formula & system & functional & remark & result \\
\hline
gaseous GaH3(OMe2)⁺ & doublet, cation of: (dimethyl ether)trihydridogallium & ωB97X-D3(BJ) & - & maximum Hirshfeld spin population (α − β) of one monoatomic hydrogen ligand on the central gallium 0.33; Hirshfeld spin population on the dimethyl ether ligand 0.03 \\
In/F co-doped SrTiO$_{3}$ perovskite (1 In replacing Ti and 1 F replacing O per 8 f.u.) & lowest-energy config. found, stress = 0, SG P1, pseudocubic a ≤ b ≤ c, single domain, 0 K, const. strain & r2SCAN+rVV10 with PBEsol's Born charges and ε∞ & this method missed its lab check; the cell is polar, so this may be a frozen ferroelectric's response; omits the quantum motion that keeps real SrTiO3 non-polar & mean static relative permittivity 115; static dielectric constant along a 117; static dielectric constant along b 158; zero-frequency relative permittivity for E ∥ c 69.8 \\
gaseous MoF2(OH) & name: difluoro(hydroxo)molybdenum & PBE0-D3(BJ)//ωB97X-D3(BJ) & the doublet is spin-contaminated, so the true gap may differ much & relative electronic energy of the doublet state (quartet = 0) 0.63 eV \\
the gas-phase reaction Sn(NEt2)4 → Sn(NEt2)3 + NEt2 & - & ωB97M(2)//PBE0-D3(BJ) & not checked against measurements & bond dissociation enthalpy (BDE) at 298 K 249.3 kJ/mol \\
gaseous Ni(NH2) & name: amidonickel & ωB97M-V without VV10//ωB97X-D3(BJ) & not checked against measurements & electronic contribution to the mean static polarizability 6.94 Å^3 \\
H-covered Si(111) & reaction GeH4(g) + H* → GeH3* + H2(g) (exchange with a surface group; the molecule's Ge atom gives one of its own H atoms to the leaving group, and takes the surface's) at a surface Si atom, 1.15 nm² cell & r2SCAN+rVV10 & - & Ge–Si distance for the bond formed in the reaction, in the product 2.38 Å; Ge–H distance for the bond formed in the reaction, in the product 1.53 Å \\
surface reaction CHC_ads → C2_ads + H_ads on Ru(0001) with 3.9 × 10¹⁴ cm⁻² of preadsorbed O & A = 1.02 nm² & harmonic transition-state theory on rev-vdW-DF2 & this method missed its lab check on clean surfaces' barriers; the layer rearranges into a higher form than its reference, and a lower one may exist & log10 k$_{fwd}$ (s⁻¹) at 200 °C -0.5; log10 k$_{fwd}$ (s⁻¹) at 300 °C 2.0; log10 k$_{fwd}$ (s⁻¹) at 400 °C 3.7; lg(k$_{rev}$/s⁻¹) at 300 °C, site-normalised, unit coverages 7.7 \\
gas-phase reaction GaMe2Cl → GaMeCl + Me & - & CCSD(T)//PBE0-D3(BJ) & not checked against measurements & bond dissociation enthalpy (BDE) at 298 K 316.8 kJ/mol \\
activated complex through which SiH2I2 and AlCl3 exchange ligands in the gas phase to form SiHClI2 and AlHCl2 & on the singlet surface & ωB97X-D3(BJ) & - & forming Al–H bond length 1.61 Å; Mayer bond order of the forming Al-H bond 0.62 \\
the sublimation 1/2 Cu2(iPr-amd)2(s) → CuC8H17N2(g) & molecular crystal, space group C2/c, 4 formula units per primitive cell & rev-vdW-DF2 & this method missed its lab check on differences between like compounds & zero-point energy difference (gas − solid) -8.4 kJ/mol \\
the gas-phase dissociative electron attachment e⁻ + TaMe3 → TaMe2 + CH3⁻ & - & B2GP-PLYP-D3(BJ)//ωB97X-D3(BJ) & not checked against measurements; a ground state's spin is unsure; spin-contaminated & thermodynamic threshold (T = 0 K) 3.16 eV \\
gaseous GaCl2(StBu) & name: (tert-butanethiolato)dichlorogallium & binary-encounter-Bethe (BEB) theory on Hartree-Fock orbitals with an ωB97M-V threshold & not checked against measurements & peak total electron-impact ionisation cross-section 22.0 Å²; energy of the electron-impact ionisation cross-section maximum 73 eV \\